Simulation summary

Q: What does GGA-PBE give for the AlTlSSe(112̄0) surface (R3m) (3.7 Å film) (remark: doubtful: it includes the strain energy of another functional's geometry)?
A: The surface energy is 0.0 J/m2.

Task: estimate the WC result for the NbLaBa₂O₆(010) surface (C2/m) (12.1 Å film).
Answer: computed smallest direct gap 3.006 eV

Q: What does rev-vdW-DF2 give for CsLi2AuS2 (C2/m)?
A: The hole mass (harmonic mean over directions) is 1.579 m_e.

Q: What does r²SCAN give for the ordered Ga₀.₅Al₀.₅P(010) surface (Pmc2₁) (6.7 Å film)?
A: The ionization potential is 5.7 eV.

Q: What does GGA-PBE give for the (100) surface of CsTlP2S6 (Imm2) (10.6 Å film)?
A: The electron affinity is 4.0 eV.

Task: estimate the GGA-PBEsol result for the B2 RbCl(110) surface (16.5 Å film).
Answer: mean distance to the nearest neighbour 3.343 Å, distance between the film's outermost nuclei 13.72 Å and shortest distance between two atoms 3.318 Å

Task: estimate the r²SCAN result for the NbHf₅C₆(010) surface (C2/m) (9.8 Å film) (remark: doubtful: it includes the strain energy of another functional's geometry).
Answer: surface energy 3.7 J/m2

Q: What does LDA give for a neutral missing O atom in a sheet of ZnH₂O₂ (35-atom cell) (remark: doubtful)?
A: The electron affinity is 1.5 eV.